* orthorhombic BaLuYSn2Se (space group Pmmn), wavelength: 633, thickness: 10: r2SCAN+rVV10 lowest of the three principal plasma energies 1.30 eV, second-largest principal plasma energy ħω_p as a fraction of the largest 0.45, reflectivity at 633 nm 36 %, plasmonic FOM (−Re ε/Im ε) at 633 nm 0.00, CIELAB L* 69, CIE a* -3
* WRu2Ir (space group Cmcm), wavelength: 633, thickness: 10: DFT-r2SCAN lowest of the three principal plasma energies 4.76 eV, second-largest principal plasma energy ħω_p as a fraction of the largest 0.94, reflectivity at 633 nm 58 %, plasmonic FOM (−Re ε/Im ε) at 633 nm 0.00, CIELAB L* 82, CIE a* -1